Computed values

## α-cristobalite SiO2(101) with 4.9 single silanols per nm², band of the O-H stretch of OH bonded to Ga and Si (one mode per cell) at the reacting site after the step Ga-O-H* + HfCl4 → Ga-O-HfCl3* + HCl (earlier: GaMe3 binds at O-H and loses Me as CH4, then H2O replaces the grafted group's Me with OH, releasing CH4 (twice)), 1.6 nm² cell
GGA-PBEsol results
remark: not checked against measurements; another conformer than in r2SCAN+rVV10; the product may have lower forms; rough, from few k-points
in-plane infrared intensity I_x + I_y per cell: 160 km/mol

## amorphous ternary oxide containing gallium and zinc in a mole ratio of 1 to 5, Zn atom (bonded to 5 O at 1.92 to 2.50 Å), quenched sample no. 7, free of defects
HSE06 on r2SCAN geometries results
remark: such values missed their lab check; a learned potential made the glass
zinc-67 quadrupolar coupling C_Q: 22.1 MHz

## GaAs (space group F-43m), ordered alloy with Bi on 1 of 8 As sites, neutral Ga8As7Bi cell of symmetry F-43m, in tension along [111], other stresses relaxed
HSE06 on r2SCAN geometries results
remark: on a coarse k-mesh that may miss the band edges
band gap at the r2SCAN peak stress (highest occupied to lowest unoccupied level, zero if the solute adds carriers): 0.00 eV

## O-deficient antipolar orthorhombic (Pbca) ZrO2 with 3.12% of the O sites vacant, uncompensated, epitaxially matched to polar-phase (001) at +2% in-plane biaxial strain, oriented to minimize its own energy, Zr32O62 cell
LDA results
remark: not checked against measurements
shortest pseudocubic lattice parameter: 4.894 angstrom
b_pc (a_pc ≤ b_pc ≤ c_pc): 5.118 angstrom
maximum pseudocubic lattice parameter: 5.316 angstrom

## rock-salt MgO, Pd-for-Mg substitution, charge -1, spin 1/2, about D4h symmetry, nucleus: Mg with 6 O at 1.92 to 2.13 Å, 4.3 Å from the atom with the most spin, mean of 2 alike
r2SCAN on HSE06 geometries results
remark: the isotropic part lacks core polarization
isotropic part of the ²⁵Mg hyperfine tensor: 0.67 MHz
b(²⁵Mg) = (A∥ − a)/2: -0.02 MHz

## rutile SnO2, clean (110) surface, ordered monolayer of the phosphonic acid C12H11O3P (R-PO(OH)2 → RPO3H* + H*, R = biphenyl-4-yl, H* on a surface anion), coverage 2.33 molecules nm⁻², 1 per surface cell
rev-vdW-DF2 results
remark: sensitive to the slab's thickness; protons moved, so the layer isn't quite the equation's product
mean count of surface attachment bonds: 2 per molecule
avg. bond length, adsorbate O to substrate Sn: 2.05 angstrom

## monoclinic HfO2, In-for-Hf substitution paired with interstitial Li, charge -1, spin 1/2, about C1 symmetry, nucleus: Hf with 7 O at 2.04 to 2.24 Å, 3.6 Å from the atom with the most spin
PBEsol on HSE06 geometries results
remark: hardly checked against measurements for such a metal; this charge is never the stable one; the orbital term is left out, and may be large; the isotropic part lacks core polarization
Hf-177 isotropic HFCC: 8.52 MHz
¹⁷⁷Hf anisotropic hyperfine parameter b (A∥ = a + 2b): -0.34 MHz

## ordered Ga0.25Al0.75P (space group P-43m, No. 215), Sb-for-Ga substitution, ordered alloy
DD-RSH-CAM results
nearest-neighbor Sb-P distance (charge state +2): 2.48 angstrom
off-centre displacement of the Sb atom at charge +2: 0.00 angstrom
nearest-neighbor Sb-P distance (charge state +1): 2.56 angstrom
off-centre displacement of the Sb atom at charge +1: 0.01 angstrom
nearest-neighbor Sb-P distance (charge state 0): 2.63 angstrom
off-centre displacement of the Sb atom at charge 0: 0.03 angstrom

## decomposition of adsorbed CHC(C)O to adsorbed CCO and adsorbed CH on the Ir(100) surface
RPBE//rev-vdW-DF2 results
forward activation barrier from the adsorbed reactant: 0.79 eV

## adsorbed MoO2I on Mo(111)
RPBE//rev-vdW-DF2 results
remark: the same calculation in rev-vdW-DF2 missed its lab check on binding energies; a pose with a barely broken bond is lower; some starts fell apart, so it may be short-lived
adsorption Gibbs free energy ΔG_ads(T, p) at T = 200 °C and p = 10 Pa, harmonic approximation: -3.88 eV
adsorption Gibbs free energy ΔG_ads(T, p) at T = 300 °C and p = 10 Pa, harmonic approximation: -3.57 eV
adsorption Gibbs free energy ΔG_ads(T, p) at T = 400 °C and p = 10 Pa, harmonic approximation: -3.26 eV

## amorphous ternary oxide containing indium and zinc in a mole ratio of 1 to 5, O atom (bonded to 4 Zn; 3.17 Å from the defect) at an O vacancy holding one H (charge -1; as H on metal; the missing O was bonded to 4 Zn; nearest metals Zn at 1.7 Å, Zn at 1.8 Å, Zn at 1.9 Å, Zn at 2.1 Å and Zn at 3.2 Å)
LAK on r2SCAN geometries results
remark: such values missed their lab check; a learned potential made the glass; it may ionize in a larger cell; metals trap two of the electrons, and in HSE06 such forms are almost never as stable as charge +1; the sign means little, as η is near 1
oxygen-17 quadrupolar coupling C_Q: -1.44 MHz

## AlClI on Al/Cu-terminated η2-CuAl(001) (axis setting b < c < a)
r2SCAN+rVV10//rev-vdW-DF2 results
remark: the same calculation in rev-vdW-DF2 missed its lab check
reaction energy to form it from solid aluminum and gaseous HCl, HI and H2: -3.46 eV

## clean β-Ga2O3(010) surface, Si atom (in C3H9Si; bonded to 3 C, and to O of the surface) of reacted SiHMe3 (split into C3H9Si (on O) and H (on Ga)), surface coverage 0.73 nm⁻²
r2SCAN ΔSCF on r2SCAN+rVV10 geometries results
remark: not checked against measurements; the surface is metastable, as it has a lower form; other products may be lower
core-level Si 2p3/2 binding-energy shift (relative to Si bonded to H and 3 C in gaseous SiHMe3): 0.59 eV
initial-state part of the Si 2p3/2 shift (relative to Si bonded to H and 3 C in gaseous SiHMe3): 1.52 eV
final-state (screening) part of the Si 2p3/2 shift (relative to Si bonded to H and 3 C in gaseous SiHMe3): -0.93 eV

## OH-terminated amorphous Al2O3 (7.2 OH nm⁻²), C atom (bonded to 3 H and C; one of 12 alike) of intact adsorbed Hf(OtBu)4, surface coverage 0.45 nm⁻²
r2SCAN+rVV10 results
remark: one small patch, and a learned potential made the glass; the surface is metastable, as it has a lower form; partly dissociated, with a bond stretched by over 18%; a bond of the surface opens
C–H bond length: 1.09 angstrom
bond length d(C-C): 1.53 angstrom
z − z(top heavy atom of the adsorbate-free surface): 1.2 angstrom

## the first transition state in the aqueous cleavage of the Ge-Ge bond of Ge(OH)2F-GeH3 (a cluster model of germanium) by F⁻, 3 further explicit waters, etchant at 1 mol/L, associative path; at this point: Ge-O forms and H transfer
B3LYP-D4/C-PCM results
Ge-Ge bond distance (bond to the leaving group): 2.433 angstrom
absolute value of the imaginary frequency: 485 cm⁻¹
bond-forming Ge–O distance: 2.191 angstrom
angle θ between the incipient bond and the bond to the leaving group (LG): 90 degrees

## TiN (space group Fm-3m, No. 225), Hf-for-Ti substitution
r²SCAN results
partial charge on hafnium from Bader analysis: 2.17 e
Hf site moment, m(Hf): 0 μ_B
trace of the relaxation volume tensor: 5.0 Å^3
nearest Hf–N separation: 2.16 angstrom

## gas-phase ionizing electron–YCl2(NiPr2) collision yielding Cl + YCl(NiPr2)⁺ + 2e with the ion in a rearranged structure
r2SCAN-D4//ωB97X-D3(BJ) results
remark: not checked against measurements
0 K thermochemical limit for the reaction: 10.72 eV

## bare W(110) substrate, ordered monolayer of the sulfonic acid C18H38O3S (R-SO3H → RSO3* + ½ H2, R = octadecyl), coverage 4.04 molecules nm⁻², 2 per surface cell
rev-vdW-DF2 results
remark: this kind of calculation missed its lab check
height of the monolayer's topmost atom above that of the uncoated surface, excluding hydrogen atoms: 19.4 angstrom

## ordered Hf0.5Zr0.5O2 (space group Pc, No. 7), C-for-O substitution paired with a N-for-O substitution, polar orthorhombic phase, Hf and Zr in alternate (001) planes, charge 0, spin 1/2, on the O site with 2 Hf and 2 Zr at a mean 2.19 Å and the O site with 2 Hf and 2 Zr at a mean 2.19 Å, about C1 symmetry, nucleus: Hf with 6 O at 2.03 to 2.39 Å and 1 C at 2.60 Å, 2.6 Å from the atom with the most spin
HSE06 results
remark: the isotropic part lacks core polarization
Hf-177 isotropic HFCC: 33.7 MHz
¹⁷⁷Hf anisotropic hyperfine parameter b (A∥ = a + 2b): 6.19 MHz

## extra Ir atom in organosilicate glass (SiCOH), CH2 bridge fraction 25%, for q = +2, averaged over cells with only the lowest-energy site of each counted
r²SCAN results
remark: the glass is a bond-switching model; an electronic state is unsure
atoms-in-molecules (AIM) charge on Ir: 0.31 e
total spin magnetic moment: 1 μ_B

## hydroxylated (0001) slab of hexagonal La2O3 (OH coverage: 10.0 nm⁻²), C atom (bonded to H and 2 C; one of 3 alike) of intact adsorbed pyridine, surface coverage 0.83 nm⁻²
r2SCAN on r2SCAN+rVV10 geometries results
remark: one of several forms of this termination; the surface is metastable, as it has a lower form
Bader effective charge of carbon in the ground state: 0.02 e
range of initial-state C 1s core-level shifts among like atoms (max − min): 0.33 eV

## m-phase ZrO2 (P21/c) containing magnesium at 6.25% and molybdenum at 6.25% of all cations, σ = 0, single SQS configuration, Zr28Mg2Mo2O64
r2SCAN+rVV10 results
mean strain-clamped static permittivity, electronic plus ionic: 21.5
smallest eigenvalue of the static ε_r tensor at zero strain change: 17.0
intermediate principal value of the clamped static dielectric tensor: 22.9
largest principal low-frequency dielectric constant, clamped (fixed strain): 24.5

## GaN(10-10)-supported Zn_3 cluster (bare support), lowest-energy geometry found, no chemical reaction with the support
r2SCAN+rVV10 results
remark: this method missed its lab check; the flat form isn't level
island binding energy per atom with respect to well-separated adatoms (> 0 if bound): 0.04 eV
reaction energy for cluster(N) → cluster(N−1) + isolated adatom, all adsorbed: 0.17 eV
energy per metal atom referenced to the bulk phase of the metal: 0.44 eV
average binding energy per atom of the supported cluster, free-atom reference (positive = bound): 1.24 eV

## Nb (space group Im-3m, No. 229), copper replacing niobium at the pure screw (1/2)⟨111⟩ dislocation, slip vector 1/2⟨111⟩, line sense along ⟨111⟩, one defect per 8.5 Å of dislocation length
RPBE on PBEsol geometries results
remark: the same calculation in r2SCAN missed its lab check in other metals
defect–dislocation interaction energy, with attraction counted as positive: 0.11 eV

## the aqueous cleavage of the Si-O bond of Si(CH3)(OH)2-OSiH3 (a cluster model of a low-k organosilicate) by HF2⁻, 4 further explicit waters, etchant at 1 mol/L, associative path
r2SCAN-D4/SMD//B3LYP-D4 results
remark: this method missed its lab check; the change with temperature is unreliable
per-bond log10 TST rate (rate in s⁻¹) for 1 M etchant at T = 80 °C: 4.3

## anatase (TiO2), N-for-O substitution, total spin moment of 1 μB in the +6 charge state and 0 μB in the +5 charge state, with a metastable structure in the +5 charge state
r²SCAN results
remark: it has rearranged away from the named sites; one charge is never the lowest (negative U); an unsure charge correction; the host also self-traps holes; such energies were too low in their lab check
E_opt (vertical), hole photoionization to the valence band from charge +6: 2.48 eV

## oxygen vacancy occupied by one hydrogen atom in low-density amorphous InGaZnO4 (ρ = 5.53 g/cm³), mean value over the sites
HSE06 (relaxed in HSE06) + transition-state theory with r2SCAN prefactors results
remark: a learned potential made the glass; not checked against measurements
log₁₀ Γ (Γ in s⁻¹), minimum-barrier H hop between metal sites, charge +1, T = 100 °C: -4.8
log₁₀ Γ (Γ in s⁻¹), minimum-barrier H hop between metal sites, charge +1, T = 250 °C: 0.4
log₁₀ Γ (Γ in s⁻¹), minimum-barrier H hop between metal sites, charge +1, T = 400 °C: 3.3

## reaction Ir(CO)2* → Ir(CO)* + CO* on Si-terminated IrSi(011) (axes b < a < c) precovered with 15.3 Si per nm², 1.57 nm² surface supercell
RPBE//rev-vdW-DF2 results
remark: the barrier may be too high, as the path starts above the reactants' lowest state; the surface itself rearranges; the layer is metastable; the clean surface was searched harder than the layer
E_TS(covered) − E_TS(clean), both relative to the gas phase: -0.55 eV

## CuAl2 (space group I4/mcm), free-standing 0.75 nm thick (101) film, 12 atomic layers, both faces Al-terminated and cut 0.34 Å above the next Cu layer, with 4.3 N atoms/nm² adsorbed in an ordered layer on the top face
r²SCAN results
remark: partly reconstructed from the ideal cut
perpendicular offset Δz of N above the highest-lying atom of the film: -0.40 angstrom
closest contact distance from adsorbed nitrogen to any aluminum atom: 1.82 angstrom
closest contact distance from adsorbed nitrogen to any copper atom: 2.12 angstrom

## NiF2(110), reaction Ni* + 2 F* + HCOOH(g) → Ni vacancy + NiF(HCOO)(g) + HF(g) at a top Ni atom (originally bonded to 5 F), 1.20 nm² cell
ωB97M-V//r2SCAN+rVV10 results
remark: r2SCAN+rVV10 missed its lab check on which materials etch
ΔE_rxn per atom removed (overall reaction): 5.30 eV

## sinoite (Si2N2O), Mn-for-Si substitution, charge +1, spin 1, about C1 symmetry, nucleus: Si with 1 O at 1.61 Å and 3 N at 1.71 to 1.76 Å, 3.0 Å from the atom with the most spin, mean of 2 alike
HSE06 results
remark: the isotropic part lacks core polarization
²⁹Si isotropic hyperfine coupling constant: -7.09 MHz
²⁹Si anisotropic HFCC A_aniso (A∥ = A_iso + 2A_aniso): -1.05 MHz

## β-Si3N4(0001) with 6.0 NH2 and 6.0 NH per nm², etch step (*N)SiF3 + Cl2(g) → *NCl + SiClF3(g) (Cl2 breaking the last Si-N back bond; once the site has reacted with 2 HF; the site also has a dative bond), 1.50 nm² cell
HSE06-D3(BJ)//r2SCAN+rVV10 with a ωB97M-V cluster correction results
remark: r2SCAN+rVV10 missed its lab check on barriers; a higher saddle may lie on the way; a lower path may exist; other bonds change too; the reference surface relaxed to a lower form
E(TS) − E(adsorbed reactants): 1.75 eV
transition-state energy minus the sum of the isolated reactant energies: 1.38 eV
effective activation energy E_a,eff (largest rise from any state to any subsequent state, desorption included): 1.75 eV